Simulation summary

PBEsol ΔSCF on r2SCAN+rVV10 geometries predicts that an In atom (in C2H7InNO; bonded to O and N, and to 2 O of the surface) of the adsorbed product of the step O-In(NMe2)2* + H2O → O-In(NMe2)(OH)* + HNMe2 (earlier: In(NMe2)3 monomer binds at O-H and loses NMe2 as HNMe2) on am-InGaZnO4 with a surface OH concentration of 6.9 per nm² (areal coverage of 0.86 per square nanometer) (remark: not checked against measurements; one small patch, and a learned potential made the glass; the surface is metastable, as it has a lower form; the product may have lower forms) has a core-level In 3d5/2 binding-energy shift (relative to In bonded to 3 N in gaseous In(NMe2)3) of -0.32 eV.

rev-vdW-DF2 predicts that Ta(N(CH3)2) adsorbed on N-terminated ε-TaN(10-11) (remark: this method missed its lab check) has a reaction energy to form it from solid tantalum and gaseous CH4, NH3 and H2 of 1.26 eV.

rev-vdW-DF2 predicts that the transition state for diffusion of O into the Ru(0001) surface (1.7 O atoms/nm², between its most stable site up to 2.15 Å deep and that 2.15 to 4.3 Å deep) has a lower of the two O vibrational frequencies perpendicular to the path (host atoms fixed) of 695 1/cm and an O vibrational frequency (higher of two transverse modes, frozen lattice) of 758 1/cm.

r2SCAN+rVV10 predicts that a free-standing (011) film of 8 cation layers cut from polar orthorhombic (Pca21) ZrO2 (polar axis c, with 3 HCl taken up on each face per 38 Å² cell) (remark: not checked against measurements; it may have no barrier to the lower form; only metastable) has an effective coordination number (ECoN) of cation layer 1 from the positive polar face of 6.5, an effective coordination number (ECoN) of cation layer 2 from the positive polar face of 6.8, an effective coordination number (ECoN) of cation layer 3 from the positive polar face of 6.4, an effective coordination number (ECoN) of cation layer 4 from the positive polar face of 6.2, an effective coordination number (ECoN) of cation layer 5 from the positive polar face of 6.3 and an effective coordination number (ECoN) of cation layer 6 from the positive polar face of 6.7.

HSE06 ΔSCF on r2SCAN+rVV10 geometries predicts that a Cl atom (in Cl2Ti; bonded to Ti; accepting an H bond from O; one of 2 alike) of the adsorbed product of the step O-H* + O-TiCl3* → (O)2TiCl2* + HCl (earlier: TiCl4 binds at O-H and loses Cl as HCl) on hydroxylated anatase TiO2 (001) facet with 4.7 singly coordinated OH groups per nm² (areal coverage of 0.78 per square nanometer) (remark: not checked against measurements; the real surface's full reconstruction is left out; the product may have lower forms) has a Cl 2p3/2 core-level shift with respect to Ti-bound Cl in gaseous TiCl4 of -1.56 eV.

r2SCAN+rVV10 predicts that zinc- and hafnium-codoped wurtzite Al0.75Sc0.25N, with 4.17% and 4.17% of cation sites occupied, respectively (σ = 0, monodomain, single SQS configuration, Al32Sc12Hf2Zn2N48) has an electronic (clamped-ion) part of the piezoelectric coefficient e33 of -0.53 C/m², an e33^int of 2.87 C/m² and a clamped-ion elastic stiffness C33 of 379 GPa.

r2SCAN+rVV10 predicts that polar orthorhombic (Pca21) HfO2 ((011) orientation, 0% biaxial strain, uniform P reversal, SA pathway (O across the cation planes) via Pbcm) (remark: this method missed its lab check; real films switch at far lower fields) has a forward intrinsic coercive field (maximum-slope estimate from the switching path) of 17.8 MV/cm and a theoretical intrinsic coercivity from the steepest slope of the polarization-reversal path, backward of 17.7 MV/cm.

ωB97X-D3(BJ) gives the ligand redistribution MoOCl3(g) + AlH(CH3)2(g) → MoH(O)Cl2(g) + Al(CH3)2Cl(g) a length of the newly formed Mo–H bond in the first product of 1.66 Å, a Mo-H Mayer BO (bond formed, product 1) of 0.95, a q_Mo (Hirshfeld, product 1) of 0.72 e, a r(Al–Cl) for the bond formed in the second product of 2.11 Å, a Mayer bond order of the new Al-Cl bond in the second product of 1.14 and a partial atomic charge of aluminum in the second product (Hirshfeld method) of 0.58 e.

rev-vdW-DF2 gives a supported Au_6 cluster on bare MgO(100) (lowest-energy structure found, unreacted with the surface) (remark: the same calculation in r2SCAN+rVV10 missed its lab check; a larger cell may hold a lower, longer shape; the program warned about an electronic state) an adatom detachment energy (one atom, final state an isolated adatom) of 2.17 eV.

ωB97M-V/SMD//B3LYP-D4 with 12 explicit outer waters plus a DLPNO-CCSD(T) correction found without them gives [Si(C4H4O6)(OH)3]⁻ = [Si(C4H3O6)(OH)3]²⁻ + H⁺ (aqueous) (ligand, in any protonation state: L-tartrate) (remark: the same calculation in ωB97M-V/SMD missed its lab check; the method's mean absolute error on like measurements is 1.9 log units) an ionisation constant pKa at 25 °C of 0.7.

DFT (PBEsol) predicts that Al on Ti's site paired with one Ti vacancy in Al2Ti (space group Cmmm) (with the a axis shorter than b) (remark: not checked against measurements) has a complex binding energy for Ti vacancy and Al on Ti's site (positive = bound) of 0.15 eV.

rev-vdW-DF2//r2SCAN+rVV10 predicts that the etch step *CuCl + *Cl → CuCl2(g) (the Cu is an adatom, and takes Cl from the terrace) on Cu(100) with 1.0 Cl per nm² on its terrace (1.01 nm² cell) (remark: not checked against measurements; a higher saddle may lie on the way) has an activation barrier of 0.16 eV and an activation energy of the reverse reaction, measured from the adsorbed products of 0.18 eV.

PBE0-D3(BJ)//ωB97X-D3(BJ) gives the vapor-phase elimination of atomic I from CF2I2 to give CF2I (remark: not checked against measurements) a BDE(0 K) of 1.94 eV.

PBE0-D3(BJ)//ωB97X-D3(BJ) gives the reactant complex of the gas-phase oxygen transfer Ru(dmbd)(CO)2 + N2O → RuO(dmbd)(CO)2 + N2 (singlet; dmbd: 2,3-dimethylbutadiene) (remark: not checked against measurements) an enthalpy minus the summed enthalpies of the isolated reactants, all at 298 K of -60.9 kJ mol⁻¹.

harmonic transition-state theory on optB88-vdW//rev-vdW-DF2 predicts that the reaction SiHCH2CHCH2* → SiCH2CHCH2* + H* on Ni/Si-terminated NiSi(111) (remark: the same calculation in rev-vdW-DF2 missed its lab check on barriers; the surface itself rearranges; the saddle is mainly another motion than the bond's breaking) has a log10 of the forward rate constant in s⁻¹ at 200 °C of 5.0, a log10 of the forward rate constant in s⁻¹ at 300 °C of 6.4 and a log10 of the forward rate constant in s⁻¹ at 400 °C of 7.4.

DFT (PBEsol) predicts that Sc/V co-substituted ZrO2 (monoclinic, P21/c) with cation fractions of 3.12% and 3.12%, respectively (relaxed lattice parameters and positions (zero stress), one Zr30ScVO64 SQS, no configurational averaging) (remark: not checked against measurements) has a mean optical dielectric constant of 5.42.

HSE06 at r2SCAN's lattice gives a complex of B on a lattice site and Zn on a lattice site in Si-I (q = -1, C3v) an average distance between the defect B and its 3 neighbouring Si atoms in a supercell of 64 lattice sites sampled at a single k-point of 2.042 Å.

LAK on r2SCAN geometries gives the metal atom (of those within 4 Å) whose 1s level changes most at interstitial H (charge +1) in amorphous mixed oxide of indium, gallium and zinc in the atomic proportions 1:2:1 (remark: such values missed their lab check, which had only other elements; a learned potential made the glass; some sites include a lasting rearrangement of the glass) a mean absolute ¹¹⁵In NQCC (C_Q) for 5 sites occupied by In of 259 MHz, a minimum magnitude of the ¹¹⁵In quadrupolar coupling constant C_Q over 5 In sites of 147 MHz, a ¹¹⁵In nuclear quadrupole coupling constant C_Q (absolute value, maximum over 5 indium sites) of 401 MHz and a 1σ width of the distribution of indium-115 quadrupolar coupling (C_Q) magnitudes over 5 In sites of 103 MHz.

a mean-field microkinetic model on optB88-vdW//rev-vdW-DF2 (worse than guessing on published processes) predicts that thermal ALD of Mo on Mo(110) from Mo(PhMe)2, then chd (doses: 10 Pa for 2 s then 100 Pa for 10 s, with 5 s purges, chd: 1,3-cyclohexadiene) (remark: this model missed its lab check; the model has no sink for the precursor's carbon, so any that stays limits growth; no growth of Mo, with solid MoC favoured; that may be false, as this functional puts deposition too far uphill) has a net growth per cycle (GPC) of Mo at 100 °C of 0.00 atoms/nm².

DLPNO-CCSD(T)/CBS//B3LYP-D4 plus ωB97M-V/SMD solvation gives the aqueous oxidation of the Si-Si bond of Si(SiH3)F2-SiH3 (a cluster model of silicon) by H2O2 with F⁻ (3 further explicit waters, etchant at 1 mol/L, its parts already together, multistep oxidation) (remark: this method missed its lab check; the change with temperature is unreliable) a log10 of the pseudo-first-order Eyring rate constant per bond in s⁻¹ at 80 °C and 1 mol/L preassociated etchant of 6.3.

ωB97M-V/SMD//B3LYP-D4 predicts that the TS1 structure for attack of H3PO4 on SiF3-OSiH3 (a molecular model of SiO2) leading to Si–O cleavage in water (3 further explicit waters, etchant at 1 mol/L, associative path; at this point: Si-O forms) has a Si-O Wiberg bond order (bond to the leaving group) of 0.77, an intrinsic atomic orbital partial charge on the central silicon atom of 2.07 e, a leaving-oxygen IAO charge of -1.02 e and a Wiberg index of the developing Si···O bond of 0.22.

RPBE gives a regular Ga-O bond near the interface of amorphous SiO2 on β-Ga2O3(010) (1.5 Å into the β-Ga2O3 from interface 1, total charge 0, reaction: Ga-O + H2 → Ga-H + H-O) (remark: one path at one site in one model; not checked against measurements) an Ea,fwd of 1.16 eV, an energy of the transition state relative to the final state of 0.83 eV and a reaction energy of 0.33 eV.

DFT (PBEsol) predicts that Y-substituted wurtzite GaN (8.33% cation-site substitution) ((0001) thin film, in-plane biaxial strain -3%, one Ga44Y4N48 quasirandom supercell, homogeneous ferroelectric switching along the path through the planar h-BN-like configuration) has a ½ΔP on switching, c-axis component of 140.6 μC/cm2.

HSE06 on r2SCAN geometries gives heavily doped SiGe (F-43m) with 3.12% substitution of Ge by Sb ([Sb] = 7.3×10²⁰ cm⁻³) (ordered alloy, periodically repeated neutral dopants, lattice constants fixed at the undoped r2SCAN values, no SOC) (remark: not checked against measurements) a carrier group velocity at the Fermi surface divided by that of the pristine host band, corrected for the array's zone folding of 1.01, an unfolded spectral weight at the Fermi level of 92 %, a Sb character of the band at the Fermi surface of 5.4 % and a Fermi-surface band character from the original atom on the dopant site, before substitution of 1.7 %.